At the PBE+D3(BJ) level, Al$_3$B$_5$N$_8$ (P3m1, trigonal) (at a pressure of 1 GPa) shows a change in volume of -2.614 %.